At the r²SCAN level, intermetallic Sr4RhBi in C2/c shows a plasma frequency of 1.74 eV, a root-mean-square Fermi velocity of 3.41 ×10⁵ m/s, a product of resistivity and mean free path of 59.9 ×10⁻¹⁶ Ω m², a lowest Drude plasma frequency of 1.30 eV, a largest principal plasma frequency of 2.13 eV and a resistivity–mean free path product along the best axis of 42.7 ×10⁻¹⁶ Ω m².
According to r²SCAN, the iron palladium phosphide Fe3PdP4 in Pm has a plasma frequency of 2.59 eV, a root-mean-square Fermi velocity of 4.32 ×10⁵ m/s, a product of resistivity and mean free path of 32.6 ×10⁻¹⁶ Ω m², a lowest Drude plasma frequency of 1.93 eV, a largest principal plasma frequency of 3.05 eV and a resistivity–mean free path product along the best axis of 21.7 ×10⁻¹⁶ Ω m².
According to r²SCAN, intermetallic SrZn2Sn2 in I4/mmm has a plasma frequency of 5.22 eV, a root-mean-square Fermi velocity of 9.96 ×10⁵ m/s, a product of resistivity and mean free path of 19.8 ×10⁻¹⁶ Ω m², a lowest Drude plasma frequency of 2.29 eV, a largest principal plasma frequency of 6.18 eV and a resistivity–mean free path product along the best axis of 14.6 ×10⁻¹⁶ Ω m².
At the r²SCAN level, intermetallic PtCu6Au5 in Immm shows a plasma frequency of 6.81 eV, a root-mean-square Fermi velocity of 10.5 ×10⁵ m/s, a product of resistivity and mean free path of 11.6 ×10⁻¹⁶ Ω m², a lowest Drude plasma frequency of 6.23 eV, a largest principal plasma frequency of 7.42 eV and a resistivity–mean free path product along the best axis of 10.1 ×10⁻¹⁶ Ω m².
According to r²SCAN, intermetallic Y4Pd3Sn in Pmm2 has a plasma frequency of 3.29 eV, a root-mean-square Fermi velocity of 3.64 ×10⁵ m/s, a product of resistivity and mean free path of 18.5 ×10⁻¹⁶ Ω m², a lowest Drude plasma frequency of 1.83 eV, a largest principal plasma frequency of 4.06 eV and a resistivity–mean free path product along the best axis of 12.0 ×10⁻¹⁶ Ω m².
At the r²SCAN level, intermetallic VW4Mo4 in Fmmm shows a plasma frequency of 6.99 eV, a root-mean-square Fermi velocity of 8.19 ×10⁵ m/s, a product of resistivity and mean free path of 8.67 ×10⁻¹⁶ Ω m², a lowest Drude plasma frequency of 6.79 eV, a largest principal plasma frequency of 7.13 eV and a resistivity–mean free path product along the best axis of 8.17 ×10⁻¹⁶ Ω m².
According to r²SCAN, intermetallic Ti2Co3Zn in P4/mmm has a plasma frequency of 3.07 eV, a root-mean-square Fermi velocity of 2.82 ×10⁵ m/s, a product of resistivity and mean free path of 17.6 ×10⁻¹⁶ Ω m², a lowest Drude plasma frequency of 1.12 eV, a largest principal plasma frequency of 3.67 eV and a resistivity–mean free path product along the best axis of 12.4 ×10⁻¹⁶ Ω m².
At the r²SCAN level, CrP (chromium phosphide) in P-6m2 shows a plasma frequency of 4.36 eV, a root-mean-square Fermi velocity of 4.36 ×10⁵ m/s, a product of resistivity and mean free path of 11.6 ×10⁻¹⁶ Ω m², a lowest Drude plasma frequency of 4.25 eV, a largest principal plasma frequency of 4.58 eV and a resistivity–mean free path product along the best axis of 10.9 ×10⁻¹⁶ Ω m².
According to r²SCAN, AlTiN2 in P4/mmm has a plasma frequency of 5.94 eV, a root-mean-square Fermi velocity of 6.98 ×10⁵ m/s, a product of resistivity and mean free path of 9.85 ×10⁻¹⁶ Ω m², a lowest Drude plasma frequency of 5.54 eV, a largest principal plasma frequency of 6.13 eV and a resistivity–mean free path product along the best axis of 9.58 ×10⁻¹⁶ Ω m².
At the r²SCAN level, Cu7Zn3 in C2/m shows a plasma frequency of 8.79 eV, a root-mean-square Fermi velocity of 11.4 ×10⁵ m/s, a product of resistivity and mean free path of 7.40 ×10⁻¹⁶ Ω m², a lowest Drude plasma frequency of 8.61 eV, a largest principal plasma frequency of 8.97 eV and a resistivity–mean free path product along the best axis of 7.20 ×10⁻¹⁶ Ω m².
According to r²SCAN, intermetallic Ca5PdAu4 in P4/mmm has a plasma frequency of 5.96 eV, a root-mean-square Fermi velocity of 7.43 ×10⁵ m/s, a product of resistivity and mean free path of 11.5 ×10⁻¹⁶ Ω m², a lowest Drude plasma frequency of 5.92 eV, a largest principal plasma frequency of 5.98 eV and a resistivity–mean free path product along the best axis of 11.0 ×10⁻¹⁶ Ω m².
At the r²SCAN level, LaYNi10 in Pmmm shows a plasma frequency of 3.74 eV, a root-mean-square Fermi velocity of 3.21 ×10⁵ m/s, a product of resistivity and mean free path of 13.1 ×10⁻¹⁶ Ω m², a lowest Drude plasma frequency of 3.55 eV, a largest principal plasma frequency of 4.02 eV and a resistivity–mean free path product along the best axis of 10.8 ×10⁻¹⁶ Ω m².